Calculated properties

Within rev-vdW-DF2, a lone iridium adatom on monolayer MoS2 (remark: the same calculation in r2SCAN+rVV10 missed its lab check on metal adatoms) is found to have an energy change on adsorbing an isolated atom on the surface (negative if bound) of -3.451 eV.
An aluminum-site vacancy paired with an interstitial nitrogen atom (V_Al–N_i) in Al5W intermetallic (space group P6_322, no. 182) (vacancy on Al Wyckoff site 2d) was studied in RPBE + defect scattering theory (remark: not checked against measurements; only the initial slope, as a whole at.% may add far less; probably only metastable against splitting into two defects), where its direction-averaged residual resistivity per atomic percent in the dilute limit equals 57.0 μΩ cm per at.%.
an H at an O vacancy site in amorphous In Ga oxide with In and Ga in the atomic ratio 2:1 (per-site values, averaged) was studied in HSE06 (relaxed in HSE06) + transition-state theory with r2SCAN prefactors (remark: a learned potential made the glass; not checked against measurements; in r2SCAN it would probably ionise first at some sites), where its log10(k/s⁻¹) for the lowest-barrier M–H → hydroxyl conversion at 100 °C, q = +1 equals -2.0 and its log10(k/s⁻¹) for the lowest-barrier M–H → hydroxyl conversion at 250 °C, q = +1 equals 2.3.
Within r2SCAN+rVV10, one Cu adatom at the A step of Pd(111), the step with a square microfacet (remark: this method missed its lab check on barriers; the slab's magnetism may be an artefact) is found to have a hop barrier on the terrace at the top of the step of 0.128 eV, an E_d for hopping along the lower side of the step edge of 0.463 eV, a descent saddle-point energy for the hop mechanism, relative to the upper-edge adsorption site of 0.549 eV, an Ehrlich–Schwoebel barrier for hopping (step-descent saddle energy minus terrace saddle energy) of 0.466 eV, a step-descent barrier by exchange, from the upper step edge of 0.436 eV and an E_ES (exchange), descent saddle relative to terrace saddle of 0.352 eV.
Within HISS + one-dimensional multiphonon theory with HSE06 coupling, Co on Ti's site in tetragonal SrTiO3 (space group I4/mcm) (net spin 2 μB at charge +1 and 1 μB at charge 0) (remark: the same atoms are lower as another defect; the spin is unsure; depends on the cell's size; may include a distortion of the host itself; such values missed their lab check badly, and real capture can be far faster) is found to have a hole capture cross section by direct multiphonon emission at 300 K for the defect in charge state 0 of 3.7e-16 cm².
Within PBEsol on rescaled r2SCAN geometries (VASP), arsenic replacing aluminum at the intrinsic stacking fault on the (111) plane in AlN (aluminum nitride) (space group F-43m, no. 216) (charge state 0, relative to its bulk site) (remark: not checked against measurements; a lower structure may be missing) is found to have a relative energy of the site with local hexagonal stacking 0.3 Å from the fault midplane on the cation-face side of 0.145 eV, a site energy E_site in hexagonal (ABA) stacking at a distance of 2.2 Å from the central plane of the fault in the anion-face direction of 0.147 eV and a relative defect energy ΔE at a cubic (k) site 4.7 Å from the fault mid-plane towards the anion-polar face of -0.041 eV.
Within rev-vdW-DF2 with HSE06 band edges, a beryllium-for-zinc substitution (Be_Zn) in zincblende zinc selenide (using elemental reference phases for the atomic chemical potentials) (remark: not checked against measurements) is found to have a formation energy ΔE_f with the Fermi level at the center of the bandgap of -0.19 eV and a preferred defect charge q with the electron chemical potential at mid-gap of 0.00 e.
Within GGA-PBEsol, the band of the bend of OH bonded to Si (mixed with the motion of the slab's own bonds; the 3rd highest in wavenumber of 3 such; one mode per cell) at the reacting site after the step O-H* + O-MoCl4* → (O)2MoCl3* + HCl (earlier: MoCl5 binds at O-H and loses Cl as HCl) on OH-terminated amorphous SiO2 (4.1 OH nm⁻²) (lateral cell size 1.5 nm²) (remark: not checked against measurements; one small patch, and a learned potential made the glass; another conformer than in r2SCAN+rVV10; the product may have lower forms) is found to have a surface-normal component of the infrared intensity per cell of 0.7 km/mol.
Within ωB97M-V//ωB97X-D3(BJ), the product complex of the gas-phase ligand exchange ZrCl4 + Al(N(CH3)2)3 → Zr(N(CH3)2)Cl3 + Al(N(CH3)2)2Cl (singlet) (remark: not checked against measurements) is found to have a relative enthalpy ΔH at 298 K (isolated reactants taken as zero) of -197.5 kJ/mol.
Within PW6B95-D3(BJ)//ωB97X-D3(BJ) (ωB97X-V for some structures), the bimolecular gas-phase exchange ReCl5 + Zn(C2H5)2 → Re(C2H5)Cl4 + Zn(C2H5)Cl (remark: not checked against measurements; strong spin-orbit coupling is left out) is found to have a Δ_rH(298 K) of -117.8 kJ/mol.
Mode I cleavage on (111) in InSb (indium antimonide) (space group F-43m, no. 216) (separated into stepped faces in a 9.27 Å by 9.27 Å, 60° simulation cell) was studied in PBEsol on rescaled r2SCAN geometries (remark: not checked against measurements; may depend on the slab's thickness), where its work of cleavage into two relaxed surfaces with the energetically most favourable structure found at the r2SCAN level equals 0.983 J m⁻².
An iridium-for-gallium substitution (Ir_Ga) in hexagonal gallium nitride (charge 0, spin 1, about Cs symmetry, nucleus: Ga with 4 N at 1.94 to 1.97 Å, 3.26 Å from the atom with the most spin) was studied in DD-PBE0 on HSE06 geometries, where its C_Q(⁶⁹Ga) equals 6.53 MHz and its local spin population from Voronoi analysis equals 0.004 electrons.
the gas-phase insertion MoH2(EtCp)2 + SiF2 → MoH(SiHF2)(EtCp)2 was studied in transition-state theory with Eckart tunneling on PBE0-D3(BJ)//ωB97X-D3(BJ) (remark: the same calculation in ωB97M-V missed its lab check on rates; part of the path wasn't followed, so the barrier may be higher; may be far slower at low pressure), where its decadic logarithm of the reaction rate constant in cm³ per molecule per second at 100 °C in the high-pressure limit equals -16.5, its decadic logarithm of the reaction rate constant in cm³ per molecule per second at 200 °C in the high-pressure limit equals -16.2, its decadic logarithm of the reaction rate constant in cm³ per molecule per second at 300 °C in the high-pressure limit equals -16.0 and its decadic logarithm of the reaction rate constant in cm³ per molecule per second at 400 °C in the high-pressure limit equals -15.8.
Within r²SCAN, a titanium-for-hafnium substitution paired with a silicon-for-hafnium substitution (Ti_Hf–Si_Hf) in monoclinic hafnium oxide (space group P2_1/c, no. 14) (charge -1, C1 symmetry, local vibrational mode: the highest of 3, mainly a stretch of O-Si) is found to have a mode kinetic energy fraction on O at 1.64 Å from the defect's Si of 0.47, a kinetic energy distribution (KED) fraction for the Si atom in the defect of 0.33 and a mode kinetic energy fraction on O at 1.66 Å from the defect's Si of 0.10.
Within HISS, interstitial H near the interface of Al2O3 on Al0.25Ga0.75N(0001) (5.1 Å into the amorphous Al2O3 from interface 1, the Ga face, (0001), of Al0.25Ga0.75N against Al2O3, bonded to 1 O at charge +1, bonded to 2 Al at charge -1) (remark: one site in one model; a metastable level in HSE06; the H stays a proton, with its electrons on the stack's own atoms; its depth differs with its charge; the same calculation in HSE06 missed its lab check) is found to have an E_t − E_v (0/-1), Al0.25Ga0.75N of 1.90 eV.
Within RPBE on r2SCAN geometries, a hafnium-for-silicon substitution (Hf_Si) in IrSi (iridium monosilicide) (space group Pnma, no. 62) (remark: not checked against measurements) is found to have a solution energy of Hf relative to bulk Hf and bulk Si of 0.62 eV.
An oxygen interstitial paired with a germanium-for-yttrium substitution (O_i–Ge_Y) in cubic yttrium oxide (space group Ia-3, no. 206) (charge +1, C1 symmetry, atom: the defect's O, with 1 O, 1 Ge and 2 Y as neighbours) was studied in r²SCAN, where its largest principal self-force constant with all other atoms frozen equals 25.6 eV/Å², its middle eigenvalue of the on-site force-constant matrix with all other atoms held fixed equals 13.2 eV/Å² and its self-force constant along the softest principal axis with the rest of the lattice frozen equals 3.33 eV/Å².
the first intermediate in the wet etching of silicon nitride by HF2⁻(aq), modeled as Si-N bond breaking in the Si(OH)3-NH2 cluster (1 further explicit water, etchant at 1 mol/L, associative path; at this point: adduct) was studied in ωB97M-V/SMD//B3LYP-D4, where its Wiberg index of the scissile Si–N bond to the leaving group equals 0.74, its IAO charge on the central Si atom equals 1.87 e, its IAO partial charge of the leaving nitrogen atom equals -1.03 e and its Wiberg index of the Si–F bond just formed equals 0.47.
Within RPBE//rev-vdW-DF2, the reaction Ir(hfac)(CO)2* → Ir(hfac)(CO)* + CO* on Ir(111) precovered with 6.2 CH3 per nm² (1.61 nm² cell, hfac: hexafluoroacetylacetonate) is found to have an E_TS relative to the gas-phase reactant of 1.35 eV and a change in apparent activation energy relative to the clean surface, both measured from the gas phase of 1.19 eV.
The reaction H* + H* → H2(g) (recombinative desorption) at the two atoms of one dimer (Si-H and Si-H) on 2×1 reconstructed (001) surface of 3C-SiC covered with H (1.52 nm² slab cell) was studied in transition-state theory on r2SCAN+rVV10 (remark: this method missed its lab check on barriers; a higher saddle may lie on the way; other bonds change too), where its decadic logarithm of the kinetic constant for passing over the barrier, k in s⁻¹, at 1100 °C equals 1.1, its decadic logarithm of the kinetic constant for passing over the barrier, k in s⁻¹, at 1350 °C equals 3.1 and its decadic logarithm of the kinetic constant for passing over the barrier, k in s⁻¹, at 1600 °C equals 4.5.
a Ge dangling bond (backed by three O) with P in place of the Ge near the interface of GeO2 on Ge(001) (3.6 Å into the amorphous GeO2 from interface 2) was studied in HISS (remark: one site in one model; one charge is only metastable; the same calculation in HSE06 missed its lab check), where its +1/0 trap level above the germanium valence band edge equals -0.59 eV.
I atom transfer from adsorbed SiBrI2 to the Si-terminated Mo5Si3(110) surface, leaving SiBrI* was studied in RPBE//rev-vdW-DF2 (remark: the saddle is mainly another motion than the bond's breaking; further bonds break past the saddle), where its activation energy (E_a) relative to the adsorbed reactant state equals 0.13 eV.
Within binary-encounter-Bethe (BEB) theory on G0W0 levels//ωB97X-D3(BJ), gaseous SnMe2 (name: dimethyltin) (remark: this method missed its lab check) is found to have a maximum total electron ionization cross section σ_max of 11.6 Å².
The reaction Si-O + HCl → Si-Cl + H-O of one molecule with one Si-O bond in La2Si2O7 (amorphous) (attack at Si with 4 O nearest neighbors, breaking a typical 1.69 Å bond to O, which has 2 Si and 1 La neighbors and bond angles of 90° and 135° with that bond) was studied in transition-state theory on r2SCAN+rVV10 (remark: not checked against measurements; a learned potential made the glass; other bonds change too; the highest of 3 saddles; includes the molecule's move from another atom, where it may react more easily; leaves out any barrier to the bond's final parting; no tunnelling or back reaction), where its pre-exponential factor including the ZPE term at 25 °C (log10 of the value in s⁻¹) equals 13.0, its pre-exponential factor including the ZPE term at 400 °C (log10 of the value in s⁻¹) equals 13.1 and its pre-exponential factor including the ZPE term at 900 °C (log10 of the value in s⁻¹) equals 13.2.